Computed values

r2SCAN+rVV10 gives monoclinic Rb2 Se6 U2 V1 (space group C2/m) a density of states at the Fermi level with spin-orbit coupling of 0.21 per eV per atom.